Simulation summary

Calculations on AsOF [P21/c, #14] with r2SCAN+D3(BJ) yield a polycrystalline shear modulus in the Voigt-Reuss-Hill approximation of 9.67 GPa, a VRH-averaged elastic modulus E of 24.51 GPa and a VRH Poisson's ratio of 0.267.
Calculations on Ga7NP6 [I-4m2, #119] with PET-MAD-S 1.6+D3(BJ) (machine-learned potential) yield a polycrystalline shear modulus in the Voigt-Reuss-Hill approximation of 56.39 GPa, a VRH-averaged elastic modulus E of 140.7 GPa, an elastic modulus C11 of 180.6 GPa, an elastic modulus C12 of 32.77 GPa, an elastic modulus C13 of 67.12 GPa and an elastic modulus C33 of 139.3 GPa.
With PET-OMat-S (machine-learned potential), we obtain for Fe3Pt4Al [Pmmm] a polycrystalline shear modulus in the Voigt-Reuss-Hill approximation of 106.8 GPa, a VRH-averaged elastic modulus E of 274.9 GPa, a VRH Poisson's ratio of 0.287, a polycrystalline longitudinal sound velocity of 4.872 km s⁻¹, a vt (polycrystal) of 2.661 km s⁻¹ and a θD^el of 371.8 K.
As measured, AlAs (F-43m) has a shear modulus of 44 GPa and a Young's modulus of 116 GPa. As measured, AlAs (zincblende, F-43m) has a Poisson's ratio of 0.26. Calculations on SC16 AlAs with GFN1-xTB (tight binding) yield a polycrystalline shear modulus in the Voigt-Reuss-Hill approximation of 35.49 GPa, a VRH-averaged elastic modulus E of 90.50 GPa, an elastic modulus C11 of 115.7 GPa, an elastic modulus C12 of 42.68 GPa, an elastic modulus C44 of 34.82 GPa and a VRH Poisson's ratio of 0.275.
Calculations on Ti2InAl [P4/mmm] with MACE-MPA-0 (machine-learned potential) yield a polycrystalline shear modulus in the Voigt-Reuss-Hill approximation of 65.46 GPa, a VRH-averaged elastic modulus E of 163.9 GPa, an elastic modulus C11 of 198.3 GPa, an elastic modulus C12 of 45.83 GPa, an elastic modulus C13 of 85.30 GPa and an elastic modulus C33 of 161.5 GPa.
Calculations on HfPdGa [P-62m, #189] with MACE-MPA-0 (machine-learned potential) (remark: doubtful: it relaxed to a cell whose proportions differ from the given one's by over 8%) yield a polycrystalline shear modulus in the Voigt-Reuss-Hill approximation of 51.61 GPa, a VRH-averaged elastic modulus E of 138.6 GPa, an elastic modulus C11 of 233.4 GPa, an elastic modulus C12 of 110.7 GPa, an elastic modulus C13 of 129.9 GPa and an elastic modulus C33 of 148.2 GPa.
With MACE-MPA-0 (machine-learned potential), we obtain for Pd2Au3In3 [P-62m, #189] a polycrystalline shear modulus in the Voigt-Reuss-Hill approximation of 22.20 GPa, a VRH-averaged elastic modulus E of 61.12 GPa, an elastic modulus C11 of 135.8 GPa, an elastic modulus C12 of 88.68 GPa, an elastic modulus C13 of 70.03 GPa and an elastic modulus C33 of 76.16 GPa.
With DFT (PBEsol), we obtain for Mg2AuAlTe4 [I-42m] (on the lattice of Mg2AgAlTe4) a polycrystalline shear modulus in the Voigt-Reuss-Hill approximation of 14.52 GPa, a VRH-averaged elastic modulus E of 39.21 GPa, an elastic modulus C11 of 56.51 GPa, an elastic modulus C12 of 38.06 GPa and an elastic modulus C13 of 37.09 GPa.
With MACE-MPA-0+D3(BJ) (machine-learned potential), we obtain for AlAu3O6 [P-1] a polycrystalline shear modulus in the Voigt-Reuss-Hill approximation of 53.21 GPa, a VRH-averaged elastic modulus E of 138.7 GPa, a VRH Poisson's ratio of 0.303, a polycrystalline longitudinal sound velocity of 4.462 km s⁻¹, a vt (polycrystal) of 2.372 km s⁻¹ and a θD^el of 339.7 K.
Calculations on WPO4F [C2/c, #15] with PET-OMat-S (machine-learned potential) yield a polycrystalline shear modulus in the Voigt-Reuss-Hill approximation of 23.50 GPa, a VRH-averaged elastic modulus E of 61.59 GPa, a VRH Poisson's ratio of 0.310, a polycrystalline longitudinal sound velocity of 4.162 km s⁻¹, a vt (polycrystal) of 2.183 km s⁻¹ and a θD^el of 299.3 K.
Calculations on AuCu2GeTe4 [Aem2] with SevenNet-0 (machine-learned potential) yield a polycrystalline shear modulus in the Voigt-Reuss-Hill approximation of 6.58 GPa, a VRH-averaged elastic modulus E of 18.94 GPa, a maximum zone-centre phonon frequency ω_max of the modelled cell of 183.8 cm⁻¹, an energy relative to the I-42m ordering of 6.353 meV per atom, a VRH Poisson's ratio of 0.439 and a polycrystalline longitudinal sound velocity of 3.009 km s⁻¹.
Calculations on Ti2VIr2CoAl2 [I-4] with PET-OMat-S (machine-learned potential) yield a polycrystalline shear modulus in the Voigt-Reuss-Hill approximation of 90.63 GPa, a VRH-averaged elastic modulus E of 232.5 GPa, a maximum zone-centre phonon frequency ω_max of the modelled cell of 384.8 cm⁻¹, an energy measured from that of the P-4m2 ordering with an unlike-pair fraction of 100% of 63.14 meV per atom, a VRH Poisson's ratio of 0.283 and a polycrystalline longitudinal sound velocity of 5.615 km s⁻¹.